[r2SCAN meta-GGA] β-quartz silicon(IV) oxide, +2.4% uniaxial strain along [0001]: theoretical VBM–CBM gap = 6.22 eV; vs experiment: unstrained SiO2 (phase not stated): band gap 9.0 eV (300 K)